| crystal | symmetry | theory | electronic DOS in a window of about ±0.2 eV centered on the Fermi energy [states/eV per atom] |
|---|---|---|---|
| monoclinic Si2TiW | P21/m, #11 | optPBE-vdW | 0.546 |
| tetragonal Mn3Si4 | I4/mmm, #139 | DFT-r2SCAN | 0.644 |
| L12 AgPt3 | Pm-3m, #221 | DFT-PBEsol | 0.876 |
| TaRhNi4 | F-43m | SCAN+rVV10 | 1.020 |